r2SCAN+rVV10 predicts that the reaction H2O(g) → OH* + H* (dissociative adsorption) at two neighbouring rebonded atoms at a step's foot (bare Si and bare Si) on clean Si(001)-2×1 with rebonded SB steps (4.73 nm² cell) (remark: this method missed its lab check on barriers; a structure isn't fully relaxed; the steps were kept buckled, though a level form with spins is lower in some methods) has a reverse barrier of 2.06 eV.

r2SCAN meta-GGA predicts that near-interface oxygen vacancy in a-SiO₂/a-InGaZnO₄, structural model 2 (5.3 Å into the amorphous SiO2 from interface 2, total charge +1, reaction: among the atoms of Si-H-Si, a step that breaks O-Si and Si-H and forms Si-Si and O-H) (remark: one path at one site in one model; a more direct path may be much lower; an end point may not be fully relaxed; may include a change elsewhere in the stack; more than one step, with one saddle converged; the products have a lower arrangement; not checked against measurements) has a reverse barrier of 1.34 eV.

rev-vdW-DF2//r2SCAN+rVV10 predicts that the reaction SiH2CH3* + H* → SiH2* + CH4(g) (elimination from an adsorbed fragment; the group's CH3 leaves with the other site's H) at neighbouring atoms of two dimers in one row (Ge-SiH2CH3 and Ge-H) on 2×1-reconstructed Si(001), otherwise H-terminated (surface supercell of 2.36 nm²) (remark: not checked against measurements; the path's product lies well above the lowest) has a reverse barrier (from the adsorbed products) of 0.62 eV.

RPBE gives an N dangling bond bonded to two Si and one Al, close to the interface of Si₃N₄ on polar Al₀.₂₅Ga₀.₇₅N faces (1.2 Å into the amorphous Si3N4 from interface 1, the metal face, (0001), of Al0.25Ga0.75N against Si3N4, total charge 0, reaction: N-H + H′2 → N-H′ + HH′) (remark: one path at one site in one model; an end point may not be fully relaxed; more than one step, with one saddle converged; the path dips below its end; not checked against measurements) a reverse barrier of 1.25 eV.

rev-vdW-DF2//r2SCAN+rVV10 predicts that the etch step (*O)SiF3 + ClF3(g) → *OClF2 + SiF4(g) (ClF3 breaking the last Si-O back bond; once the site has reacted with 1 HF) on amorphous SiO2 with 4.1 F per nm² (at the Si that starts bonded to F at 1.56, F at 1.57, F at 1.57 and O at 1.61 Å, whose 1.61 Å bond breaks, 1.45 nm² cell) (remark: r2SCAN+rVV10 missed its lab check on barriers; a lower path may exist; one patch of a glass that a learned potential made; one site of one small amorphous model; other bonds change too; the surface is metastable, as it has a lower form) has a reverse barrier (from the adsorbed products) of 0.56 eV.

HISS predicts that an N dangling bond (backed by two Si) near the interface of nitrided SiO2 on Si(110) (0.3 Å into the amorphous SiO2 from interface 2, total charge +1, reaction: N-H + H in a bond of the channel → bare N + H2) (remark: one path at one site in one model; the atom ends bonded to another, not bare; a route with other bond changes is lower; not checked against measurements) has a reverse barrier of 2.01 eV.

HSE06 hybrid DFT predicts that an O vacancy near the SiO₂/4H-SiC(11-20) interface (0.0 Å into the amorphous SiO2 from interface 1, total charge 0, reaction: Si-Si + H2 → Si-H + H-Si) (remark: one path at one site in one model; may include a change elsewhere in the stack; not checked against measurements) has a reverse barrier of 1.86 eV.

HSE06-D3(BJ)//r2SCAN+rVV10 predicts that the ligand transfer F* + AlCl(CH3)2 → CH3* + AlFCl(CH3), which hands CH3 to the added Al atom (originally bonded to 5 F; already with 2 CH3 in place of as many F) on α-AlF₃(01-12) with an added AlF₃ monomer (cell area 1.92 nm²) (remark: r2SCAN+rVV10 missed its lab check on barriers; a higher saddle may lie on the way; other bonds change too) has a reverse barrier (from the adsorbed products) of 1.25 eV and an overall barrier (largest rise from any state to a later one, desorption included) of 2.36 eV.

RPBE//r2SCAN+rVV10 gives the reaction MoCl4* → MoCl3* + Cl* (further dissociation; following MoCl5 → MoCl4* + Cl*; the grafted Mo is bonded to four W of the surface) on bare W(110) facet (surface supercell of 1.13 nm²) (remark: not checked against measurements; a structure isn't fully relaxed) a reverse barrier of -0.01 eV.

HISS gives V_O defect in the interface region of a-HfO₂ on a-InGa₃Zn₂O₈ (0.7 Å into the amorphous InGa3Zn2O8 from interface 2, total charge +2, reaction: H in the O vacancy + H on a nearby anion → the vacancy + H2) (remark: one path at one site in one model; not checked against measurements) a reverse barrier of 0.21 eV.

ωB97M-V//r2SCAN+rVV10 predicts that the reaction O-H* + TaCl5 → O-TaCl4* + HCl (first ligand exchange) on hydroxylated monoclinic HfO₂(001) with 7.6×10¹⁴ cm⁻² bridging OH groups (surface supercell of 1.06 nm²) (remark: r2SCAN+rVV10 missed its lab check on barriers; a lower path may exist; other bonds change too) has a reverse barrier (from the adsorbed products) of 0.94 eV.

HSE06 hybrid DFT predicts that a Si dangling bond with two Ge back bonds and one Si back bond near the interface between a HfO₂/SiO₂ stack and Si₀.₇₅Ge₀.₂₅(001) strained to the Si lattice constant (0.6 Å into the Si0.75Ge0.25 from interface 4, the lower (001) face of Si0.75Ge0.25 against SiO2, total charge 0, reaction: Si• + H2 → Si-H + H) (remark: one path at one site in one model; the released atom ends up bonded, not free; an end point may not be fully relaxed; more than one step, with one saddle converged; the path dips below its end; this method missed its lab check) has a reverse barrier of 0.43 eV.

HSE06 hybrid DFT gives V_O defect in the interface region of a-HfO₂ on a-InGaZnO₄ (0.1 Å into the amorphous InGaZnO4 from interface 2, total charge +2, reaction: H in the O vacancy + H on a nearby anion → the vacancy + H2) (remark: one path at one site in one model; not checked against measurements) a reverse barrier of 0.13 eV.

HSE06-D3(BJ)//r2SCAN+rVV10 predicts that the reaction Ge2H6(g) → GeH3* + GeH3* (dissociative adsorption) at the two atoms of one dimer (bare Si and bare Si) on otherwise hydrogen-terminated silicon (001)-(2×1) with one carbon atom in the nearest equivalent top site not bonded to the reaction site (surface supercell of 2.36 nm²) (remark: r2SCAN+rVV10 missed its lab check on barriers; a lower path may exist; other bonds change too; the product isn't quite the equation's) has a reverse barrier of 1.52 eV.

r2SCAN+rVV10 predicts that an N dangling bond (backed by two Si) near the interface of Si3N4 on Si(001) (4.3 Å into the amorphous Si3N4 from interface 2, total charge 0, reaction: N• + H2 → N-H + H) (remark: one path at one site in one model; not checked against measurements) has a reverse barrier of 0.52 eV.

HSE06 hybrid DFT gives an As dangling bond (back-bonds to one As, one Ga and one In) near Al₂O₃ on In₀.₅Ga₀.₅As(001) with an As-terminated surface (1.3 Å into the In0.5Ga0.5As from interface 1, the upper As-terminated (001) face of In0.5Ga0.5As against Al2O3, total charge 0, reaction: As-H + HF → As-F + H2) (remark: one path at one site in one model; an end point may not be fully relaxed; more than one step, with one saddle converged; not checked against measurements) a reverse barrier of 1.19 eV.

HSE06-D3(BJ)//r2SCAN+rVV10 gives the etch step *AlCl + *O + HF(g) + H2O(g) → *AlCl-F + *O-H + H2O(g) (HF splitting its H-F bond over AlCl and O, with H2O as the proton's relay) on alpha-Al₂O₃ (0001) after chlorination, with 5.1 singly coordinated Cl and 5.1 bridging OH per nm² (in-plane cell area of 1.37 nm²) (remark: not checked against measurements; a barrierless path may exist; a higher saddle may lie on the way; the saddle covers only a later part of the step; the saddle covers only part of the step) a reverse barrier (from the adsorbed products) of 0.60 eV.